Simulation summary

InGaZnO4 in the amorphous phase, O atom (bonded to 3 In; to 3 In and 1 Zn without the defect; 3.89 Å from the defect) at interstitial H (charge -1; as a hydroxyl; nearest metals Zn at 2.4 Å, Zn at 2.5 Å, Ga at 2.5 Å, Ga at 2.5 Å and In at 2.8 Å)
functional: DFT (r2SCAN)
remark: not checked against measurements; a learned potential made the glass; metals trap two of the electrons, and in HSE06 such forms are almost never as stable as charge +1; without the cell's charged background, about 0.2 eV higher per unit of positive charge; with the core hole its sign may differ
initial-state oxygen 1s core-electron binding energy minus its mean value in the film without defects: -0.55 eV
ΔEB(O 1s, initial state) with respect to the same site in the defect-free cell: -0.23 eV